Within r²SCAN+U, In2TiO3 in Pnma, No. 62 is found to have a bulk over shear modulus of 1.91, a longitudinal sound speed of 3.43 km/s, a transverse sound speed of 1.90 km/s, a mean sound speed of 2.12 km/s, a Debye temperature of 241 K and a minimum lattice thermal conductivity of 0.59 W/(m K).
Within r²SCAN+rVV10, BaSrSiS4 in P21/m, No. 11 is found to have a bulk over shear modulus of 2.09, a longitudinal sound speed of 4.22 km/s, a transverse sound speed of 2.28 km/s, a mean sound speed of 2.54 km/s, a Debye temperature of 257 K and a minimum lattice thermal conductivity of 0.56 W/(m K).
Within DFT (r2SCAN), LaIrGeSi in Cmcm, No. 63 (remark: metallic, and in good metals electrons carry most of the heat) is found to have a bulk over shear modulus of 2.52, a longitudinal sound speed of 4.54 km/s, a transverse sound speed of 2.31 km/s, a mean sound speed of 2.59 km/s, a Debye temperature of 284 K and a minimum lattice thermal conductivity of 0.69 W/(m K).
Within DFT (r2SCAN), LaCu2GaAl in I-4m2, No. 119 (remark: metallic, and in good metals electrons carry most of the heat) is found to have a bulk over shear modulus of 2.26, a longitudinal sound speed of 4.70 km/s, a transverse sound speed of 2.48 km/s, a mean sound speed of 2.78 km/s, a Debye temperature of 313 K and a minimum lattice thermal conductivity of 0.77 W/(m K).
Within DFT (r2SCAN), Li4Ba3Sn8 in C2/m, No. 12 (remark: metallic, and in good metals electrons carry most of the heat) is found to have a bulk over shear modulus of 1.48, a longitudinal sound speed of 3.41 km/s, a transverse sound speed of 2.04 km/s, a mean sound speed of 2.25 km/s, a Debye temperature of 219 K and a minimum lattice thermal conductivity of 0.45 W/(m K).
Y5Ga2Bi2 in Cmce, No. 64 was studied in r²SCAN+rVV10 (remark: metallic, and in good metals electrons carry most of the heat), where its bulk over shear modulus equals 1.84, its longitudinal sound speed equals 4.06 km/s, its transverse sound speed equals 2.28 km/s, its mean sound speed equals 2.53 km/s, its Debye temperature equals 251 K and its minimum lattice thermal conductivity equals 0.53 W/(m K).
Within r²SCAN+rVV10, SrYCuTe2S in Cmcm, No. 63 is found to have a bulk over shear modulus of 1.59, a longitudinal sound speed of 4.19 km/s, a transverse sound speed of 2.45 km/s, a mean sound speed of 2.72 km/s, a Debye temperature of 273 K and a minimum lattice thermal conductivity of 0.57 W/(m K).
Mn(O2)F4 in P-1 was studied in r²SCAN+rVV10 (remark: metallic, and in good metals electrons carry most of the heat), where its bulk over shear modulus equals 2.04, its longitudinal sound speed equals 3.61 km/s, its transverse sound speed equals 1.97 km/s, its mean sound speed equals 2.19 km/s, its Debye temperature equals 281 K and its minimum lattice thermal conductivity equals 0.78 W/(m K).